Computed values

1. unsupported 6-cation-layer HfO<sub>2</sub> (101) slab cleaved from the tetragonal P42/nmc phase, indexed on a 3.6 × 3.6 × 5.2 Å cell, bare, doped with 1 Ce for Hf per 45 Å² cell, dopants in the middle layers: one-shot HSE06 on r²SCAN+rVV10 orbitals and geometries (remark: not checked against measurements; the k-mesh can miss a band edge) mean IE of the two faces 7.89 eV, electron affinity averaged over both surfaces 3.42 eV, calculated E<sub>g</sub> (counting any surface states) 4.5 eV
2. LaF3(0001), reaction LaCl2* + F* + SiCl4(g) → LaCl3* + SiFCl3(g) at a top La atom (originally bonded to 9 F), 1.33 nm² cell: HSE06-D3(BJ)//r²SCAN+rVV10 (remark: not checked against measurements) reaction energy of the ligand's uptake -0.70 eV
3. decomposition of surface-bound SiCl<sub>3</sub> to surface-bound SiCl<sub>2</sub> and chlorine adatom on Mo(111): RPBE//rev-vdW-DF2 (remark: not checked against measurements) Δ<sub>r</sub>E for separately adsorbed species -0.62 eV
4. MgO (space group Fm-3m), in shear on (111) along [-1-12], other stresses relaxed: r2SCAN meta-GGA Cauchy shear stress τ under 1.4% shear deformation 1.71 GPa, Cauchy shear stress τ under 3.5% shear deformation 4.17 GPa, Cauchy shear stress τ under 7% shear deformation 7.89 GPa, Cauchy shear stress τ under 10.5% shear deformation 11.1 GPa, Cauchy shear stress τ under 14% shear deformation 13.5 GPa
5. the gas-phase protolysis RhCp(CO)2 + N2H4 → Rh(NH2NH)(CO)2 + CpH: transition-state theory with Eckart tunneling on PW6B95-D3(BJ)//ωB97X-D3(BJ) (remark: the same calculation in ωB97M-V missed its lab check on rates) log10 k at 100 °C (high-pressure limit, k in cm³ molecule⁻¹ s⁻¹) -33.1, log10 k at 200 °C (high-pressure limit, k in cm³ molecule⁻¹ s⁻¹) -29.1, log10 k at 300 °C (high-pressure limit, k in cm³ molecule⁻¹ s⁻¹) -26.6, log10 k at 400 °C (high-pressure limit, k in cm³ molecule⁻¹ s⁻¹) -24.7
6. gaseous Ni(CO)2(NH3), name: amminedicarbonylnickel: ωB97M-V//ωB97X-D3(BJ) (remark: not checked against measurements; unsure, as CCSD(T) disagrees; the double hybrid and the other functionals disagree) IE_v 6.94 eV, adiabatic ionisation energy 6.33 eV
7. amorphous indium gallium zinc oxide with an atomic ratio of In:Ga:Zn = 1:1:4, O atom (bonded to 1 In and 3 Zn at 1.91 to 2.18 Å), defect-free, quenched sample 3: HSE06 on r²SCAN geometries (remark: such values missed their lab check; a learned potential made the glass) electric quadrupole coupling constant C_Q of the O-17 nucleus 2.16 MHz
8. β-Si<sub>3</sub>N<sub>4</sub> (space group P6<sub>3</sub>/m), C interstitial defect, net spin 0 μB at charge +4 and 1 μB at charge +3: r2SCAN meta-GGA (remark: an unsure charge correction; one charge would lose its carrier to a band; this method missed its lab check) transition level ε(3+/4+) measured from the VBM -0.52 eV, transition level ε(3+/4+) measured down from the CBM 5.51 eV
9. electron-impact ion-pair formation from gas-phase HfCl<sub>3</sub>(NSi<sub>2</sub>H<sub>6</sub>) giving rearranged HfCl<sub>2</sub>(NSi<sub>2</sub>H<sub>6</sub>)⁺ and Cl⁻: ωB97M-V//ωB97X-D3(BJ) (remark: not checked against measurements) 0 K thermochemical threshold energy 7.98 eV
10. bare (0001)-oriented cobalt surface, F atom (in F5Mo; bonded to Mo) of the adsorbed product of the step MoF6 → MoF5* + F*, coverage 1.19 per nm²: PBEsol ΔSCF on r²SCAN+rVV10 geometries (remark: not checked against measurements; the product may have lower forms) F 1s CLS vs. Mo-bonded F in gas-phase MoF<sub>6</sub> (WF of the adsorbate-free surface added) -4.57 eV
11. a-InGaZnO<sub>4</sub> (cooling rate 270 K/ps), Ga atom (bonded to 4 O; 3.09 Å from the defect) at interstitial H (charge -1; as a hydroxyl; nearest metals Zn at 2.5 Å, In at 2.7 Å, Ga at 2.9 Å, In at 3.0 Å and In at 3.0 Å): r2SCAN meta-GGA (remark: such values missed their lab check; a learned potential made the glass; it may ionize in a larger cell; metals trap two of the electrons, and in HSE06 such forms are almost never as stable as charge +1) C_Q(⁷¹Ga) -18.4 MHz, electric-field-gradient (EFG) asymmetry η 0.76
12. HfO<sub>2</sub> (polar orthorhombic, Pca2_1) co-doped with La on 6.25% and Gd on 6.25% of cation sites, with charge-compensating vacancies on 3.12% of the O sublattice, stress-free, one quasi-random Hf28La2Gd2O62 cell, lowest unconstrained path found for polarization reversal in 32 formula units: DFT-LDA (remark: not checked against measurements) transition-state energy for polarization switching, relative to the initial polar state 10.1 meV per formula unit
13. Al at the Mo(110)/bcc Ta(110) coincidence interface, one solute atom per 0.63 nm², matched at 9:8 surface cells, rotated by 19.5°, Ta strained by 1.1% and 1.1%: RPBE (remark: not checked against measurements; an idealized interface, with no sites tried inside the Ta; an atom of the conductor has entered the other material) energy change on moving the solute from a substitutional site in bulk Mo to the most stable segregation site 0.06 eV
14. gas-phase dissociative ionization e⁻ + Sn(CH2tBu)Cl3 → SnCl3⁺ + CH2tBu + 2 e⁻: r²SCAN-D4//ωB97X-D3(BJ) (remark: not checked against measurements) 0 K thermochemical threshold energy 11.35 eV
15. surface step MoO<sub>2</sub>Br<sub>2</sub>* + Si* ⟶ MoO<sub>2</sub>Br* + SiBr* on tetragonal MoSi<sub>2</sub>(112) terminated by Si: r²SCAN+rVV10//rev-vdW-DF2 (remark: this method puts whole depositions too far uphill; the surface itself rearranges) Δ<sub>r</sub>E for separately adsorbed species -0.74 eV
16. Ru(acac)2(CO) adsorbed on Al-terminated RuAl(100), acac: acetylacetonate: optB88-vdW//rev-vdW-DF2 (remark: the same calculation in rev-vdW-DF2 missed its lab check; some starts fell apart, so it may be short-lived) ΔE<sub>form</sub> (ref. Ru(s), CH<sub>4</sub>(g), H<sub>2</sub>O(g), H<sub>2</sub>(g)) 6.62 eV